Computed values

In experiments on Cd (phase not stated), the mean surface energy is 0.675 J/m² (563 to 573 K).
Q: What does PW91 give for hcp cadmium(0001) surface [#194] (slab thickness = 15.9 Å) (remark: doubtful: it includes the strain energy of another functional's geometry)?
A: The surface energy σ is 0.14 J/m^2.

Q: What does DFT (LDA) give for alpha-quartz germanium dioxide(0001) surface [#154] (slab thickness = 9.6 Å) (remark: doubtful: it includes the strain energy of another functional's geometry)?
A: The surface energy σ is 0.50 J/m^2.